Computed values

Formula, Symmetry, System, Method, Result
Cr2PAs, Pmn21, +3% uniaxial strain along [010], DFT (PBE), volume 13.4 Å³ per atom
Li4TiS3O, Cmc21, -, DFT-LDA, calculated band gap 1.72 eV
Ba3HfSn2O9, P4/mmm, +1% uniaxial strain along [110], DFT (PBEsol), mean electron effective mass 0.25 electron masses
Sc3YIn2Ga3N9, P31m, -1% uniaxial strain along [1-100], DFT (PBEsol), volume 11.2 Å³ per atom
Li2TaNbO6, R3, +2.4% biaxial strain in the (0001) plane, PET-MAD-S 1.6 (machine-learned potential), volume 11.6 Å³ per atom
Fe2Co2Ni, C2/m, -, DFT (PBEsol), net magnetic moment 1.83 μB per atom
PbSnSTe, Pmm2, -, DFT-LDA, longest distance from S to its first shell of neighbours 3.042 Å
PtNiSi4, R-3m, -, PET-OMat-S (machine-learned potential), lowest optical phonon at the zone centre (negative if imaginary) 55.01 cm⁻¹